Calculated properties

AlBaF$_5$ in P2$_1$/c, Si at the Al position ($\mathrm{Si_{Al}}$), 4e site at (0.42, 0.61, 0.65), most favorable growth conditions for the defect by r2SCAN with HSE06 band edges → formation energy E$_f$ of the defect with charge +1 for a Fermi level at the top of the valence band -5.42 eV, formation energy E$_f$ of the defect with charge 0 for a Fermi level at the top of the valence band 3.13 eV, formation energy E$_f$ of the defect with charge -1 for a Fermi level at the top of the valence band 10.01 eV
B-Nb$_2$O$_5$ in C2/c, Ti at the Nb position ($\mathrm{Ti_{Nb}}$), in the growth environment that most promotes this defect by r2SCAN with HSE06 band edges → ΔH$_f$ (E$_F$ = E$_{VBM}$ + E$_g$/2) 0.92 eV
LiGaO$_2$(100) (β-NaFeO2 type)/Pt(111) interface by r2SCAN+rVV10 with HSE06 band edges → n-SBH 2.33 eV
Cr$_2$Li$_3$O$_5$ in P$\bar{1}$ by r2SCAN+U → electron m* at 19° relative to the a–b plane normal 30 m_0
Co2Ni in Pnma by r2SCAN+SOC → magnetocrystalline anisotropy K 0.42 MJ/m³, magnetocrystalline anisotropy energy 0.028 meV per magnetic atom, μ₀H_a 0.65 T, hardness parameter κ 0.45, theoretical maximum energy product 490 kJ/m³
Mn$_8$Ca$_5$O$_{13}$ in R3m by DFT-r2SCAN → Curie-Weiss temperature θ$_{CW}$ -355 K
SnHgCuAgTe$_4$ in I$\bar{4}$ by GW (G0W0@HSE06) → calculated energy band gap 0.37 eV
GeSi$_2$S$_6$ in C2/c by r2SCAN+SOC → undoped Seebeck coefficient at 900 K -387 uV/K
trigonal SrGeTeO$_6$(0001)/trigonal La$_2$O$_3$(0001) interface by r2SCAN+rVV10 with HSE06 band edges → valence band offset E$_v$(film) − E$_v$(substrate) -2.06 eV, conduction band offset E$_c$(film) − E$_c$(substrate) -2.09 eV
Al$_3$Co$_2$Fe in P4/mmm by r2SCAN+SOC → m$_L$(Fe) with spins along the c direction 0.042 μ_B, m$_L$(Co) with spins along the c direction 0.024 μ_B, Fe orbital moment for magnetization along the a axis 0.046 μ_B, Co orbital moment for magnetization along the a axis 0.029 μ_B
OsPdBa$_2$O$_6$ in C2/m, 189Os Mössbauer spectrum by DFT-r2SCAN → eQV_zz(Os) -23.75 mm/s, electric field gradient V$_{zz}$ at Os -33.3 ×10²¹ V/m², asymmetry parameter η of the Os EFG tensor 0.02
Rh$_5$CoNb$_2$ in Amm2 by r2SCAN+SOC → magnetocrystalline anisotropy K 0.019 MJ/m³, magnetocrystalline anisotropy energy 0.014 meV per magnetic atom
Sn$_4$Pt$_2$Co in R$\bar{3}$m by DFT-r2SCAN → electric field gradient V$_{zz}$ at Pt -7.89 ×10²¹ V/m², asymmetry parameter η of the Pt EFG tensor 0.15
Co2Ni3Pt3 in Pmmm by r2SCAN+SOC → magnetocrystalline anisotropy K 0.63 MJ/m³, magnetocrystalline anisotropy energy 0.079 meV per magnetic atom, μ₀H_a 1.7 T, hardness parameter κ 0.98, theoretical maximum energy product 164 kJ/m³
Al$_5$IrCa in P4/mmm, 193Ir Mössbauer spectrum by DFT-r2SCAN → Ir quadrupole splitting 0.69 mm/s, electric field gradient V$_{zz}$ at Ir 4.45 ×10²¹ V/m², asymmetry parameter η of the Ir EFG tensor 0.00
ZnAuLaP$_2$ in P3m1 by DFT-r2SCAN → electric field gradient V$_{zz}$ at Au 20.4 ×10²¹ V/m², asymmetry parameter η of the Au EFG tensor 0.00
zinc-blende ZnSe, Ti interstitial ($\mathrm{Ti_{i}}$) by DD-RSH-CAM (remark: further charges may be stable) → Franck-Condon shift d$_{FC}$ for capture of a hole by a center of charge +1 0.27 eV, average phonon energy ⟨ħω⟩ for hole trapping at a defect of charge +1 26 meV, emission linewidth at 300 K for hole capture by the +1 charge state 0.29 eV
Au$_2$Pd$_9$Fe in P4/mmm, 197Au Mössbauer spectrum by DFT-r2SCAN → Au quadrupole splitting 0.18 mm/s, electric field gradient V$_{zz}$ at Au 1.69 ×10²¹ V/m², asymmetry parameter η of the Au EFG tensor 0.00
CaV2O6 in C2/m by r2SCAN0 → formation energy from the elements -2.83 eV/atom; vs lab value: formation enthalpy -2329.3 kJ/mol (single crystal, 298 K)
AuSb$_2$ in Pa$\bar{3}$ by DFT-r2SCAN → electric field gradient V$_{zz}$ at Au -1.28 ×10²¹ V/m², asymmetry parameter η of the Au EFG tensor 0.00, abs(C$_Q$) for Au 16.9 MHz, Au NQR frequency ν$_{NQR}$ (highest line) 8.46 MHz
CdC$_2$O$_2$N$_2$H$_6$I$_2$ in P$\bar{1}$ by r2SCAN+rVV10 and r2SCAN → hole Fröhlich parameter α$_h$ 5.81
perovskite TaSrO$_2$N in I4/mcm by HSE06+SOC → ratio of a-axis electrical conductivity to relaxation time at 900 K without doping 3.1e-05 ×10¹⁸ per Ω m s, σ$_c$/τ (undoped, 900 K) 0.00017 ×10¹⁸ per Ω m s
Au$_2$CuPS$_4$ in P1 by DFT-r2SCAN → root-mean-square displacement of phosphorus atoms along a at 298 K 0.094 Å, rms displacement of P along the b axis at 298 K 0.093 Å, √⟨u_c²⟩ of P at 298 K 0.098 Å, root-mean-square displacement of sulfur atoms along a at 298 K 0.110 Å, rms displacement of S along the b axis at 298 K 0.105 Å, √⟨u_c²⟩ of S at 298 K 0.123 Å
Fe$_2$TlRbI$_8$ in C2/m by r2SCAN+U+rVV10 → ΔE to next VB (same spin) 0.02 eV
YAg7F12 in P-1 by r2SCAN shifted to the HSE06 gap → long-wavelength refractive index 1.92, ion-clamped dielectric constant 3.71, refractive index at 589 nm 2.12, long-wavelength birefringence 0.403, birefringence value (Δn) at λ = 589 nm 1.096, photon energy at which the direct absorption coefficient reaches 1 μm⁻¹ 1.85 eV
MnLi$_3$O$_4$ in Pmn2$_1$ by r2SCAN+SOC → Mn orbital moment for magnetization along the a axis -0.021 μ_B, Mn orbital moment for magnetization along the b axis -0.021 μ_B
ZnWO3F2 in Cmcm, Cl on O's site, site 8f at 0 0.16 0.11 by r2SCAN with HSE06 band edges → (+1/0) defect level below the bottom of the conduction band 1.09 eV, (0/-1) defect level below the bottom of the conduction band 0.02 eV
IrNi$_2$Y$_2$ in C2/c, 193Ir Mössbauer spectrum by DFT-r2SCAN → Ir quadrupole splitting -2.35 mm/s, electric field gradient V$_{zz}$ at Ir -15.2 ×10²¹ V/m², asymmetry parameter η of the Ir EFG tensor 0.12
CoSi$_2$(110) (fluorite type)/NiAl(110) interface by r2SCAN+rVV10 → Young–Dupré contact angle 49 °
BaAu2Zn in Pnma, 197Au Mössbauer spectrum by DFT-r2SCAN → Au quadrupole splitting -3.11 mm/s, electric field gradient V$_{zz}$ at Au -26.1 ×10²¹ V/m², asymmetry parameter η of the Au EFG tensor 0.88
Ge0.875Rh0.125Se in Pnma, random alloy by r2SCAN+rVV10 (remark: The cell didn't keep the structure that is given, since its layers have bonded to each other (one Rh-Se contact between them has closed from 3.13 to 2.43 Å), so its values are those of a distorted form) → volume per atom 22.1 Å3/atom
orthorhombic La(CO$_3$)(OH) in P2$_1$2$_1$2$_1$, temp. 300 K by DFT-r2SCAN → lattice contribution to the thermal conductivity parallel to a 2.5 W/mK, κ$_{lat}$ (b axis) 2.0 W/mK